Calculated properties

* TiN (100), bare, reaction C2H5S* + H2 → C2H6S + H* at a full inhibitor layer of diethyl sulfide (bound by Et2S → C2H5S* + C2H5*; 2.2 per nm²), in-plane cell area 1.78 nm²: r2SCAN+rVV10 dTS(H–S) of the bond formed in the reaction 1.42 Å, H-H distance at the transition state, for a bond that the reaction breaks 1.43 Å, shorter of the two scissile sulfur–titanium bond distances at the transition state 2.64 Å, sulfur–titanium distance in the transition state for the longer of the two such bonds broken in the reaction 3.29 Å, lower bound on the imaginary frequency of the transition state 58 cm-1, zero-point energy of the transition state less that of the separated reactants 0.09 eV
* bare Cu(111), reaction C2H5S2* → C2H4S + SH* at a full inhibitor layer of 1,2-ethanedithiol (bound by ethanedithiol → C2H5S2* + ½ H2; 6.1 per nm²), 1.48 nm² cell: r2SCAN+rVV10 (remark: its electronic state is in doubt) dTS(H–S) of the bond formed in the reaction 1.82 Å, dTS(S–C) of the bond cleaved in the reaction 3.65 Å, dTS(C–H) of the bond cleaved in the reaction 1.22 Å, lower bound on the imaginary frequency of the transition state 136 cm-1